Computed values

| crystal | system | method | remark | ¹⁷O quadrupolar coupling constant C_Q [MHz] | electric field gradient asymmetry parameter |
|---|---|---|---|---|---|
| a-InGaZnO4 at a low density of 5.24 g/cm³ | O atom (bonded to 1 In, 1 Ga and 1 Zn; 3.66 Å from the defect) at interstitial H (charge -1; as a hydroxyl; nearest metals Ga at 2.6 Å, In at 2.7 Å, In at 2.7 Å, In at 2.9 Å and Zn at 3.0 Å) | r²SCAN | such values missed their lab check; a learned potential made the glass; metals trap two of the electrons, and in HSE06 such forms are almost never as stable as charge +1; includes a lasting rearrangement of the glass | -5.43 | 0.76 |